Mg2AsI [P3m1], (11-20) surface, 4.1 Å film by SCAN → computed E_gap 1.76 eV
ZnH2SeO5 [C2/c, monoclinic] by DFT-PBE → mean bond length at the Zn site for 6-fold coordination 2.140 Å